Compound & Symmetry & System & Functional & Remark & Result \\
\hline
vapor-phase conversion of AlH(CH3)2 and SnCl4 into AlH(CH3)Cl and Sn(CH3)Cl3 by exchange of ligands & - & - & CCSD(T)//ωB97X-D3(BJ) & not checked against measurements; its basis overbinds saddles with such heavy atoms, so the barrier is probably too low & Δ‡H at 298 K (singlet PES, referenced to separated reactants) -3.4 kJ mol⁻¹ \\
H2O* → OH* + H* on Ir(211) already carrying 9.1 × 10¹⁴ O adatoms/cm² & - & supercell area of 1.09 nm² & r2SCAN+rVV10//rev-vdW-DF2 & the same calculation in rev-vdW-DF2 missed its lab check on clean surfaces' barriers; the layer rearranges into a lower form than its reference; the layer rearranges into a higher form than its reference, and a lower one may exist; the layer has a lower arrangement that the search missed; the search may have missed a lower arrangement of the layer & Ea of the reverse step, with the products adsorbed apart as the reference 0.81 eV \\
IrO2 & P42/mnm & S trapped at a vacancy of O, S next to 3 Ir and 1 O, including the vacancy's formation, S taken from H2S with release of H2, removed O referred to the pure element & RPBE on rescaled r2SCAN geometries & not checked against measurements & dissolution energy neglecting zero-point vibrations 2.41 eV; ΔE_sol (with r2SCAN ZPE correction) 2.37 eV \\
bare α-Al2O3(1-102) & - & ordered monolayer of the alcohol C10H5F17O (R-OH → RO* + H*, R = 1H,1H,2H,2H-perfluorodecyl, H* on a surface anion), 2.74 molecules per nm², 2 per cell & BEEF-vdW on rev-vdW-DF2 geometries & not checked against measurements & average reaction energy per adsorbate (uncoated surface and gas as reference, negative = favourable) -2.22 eV \\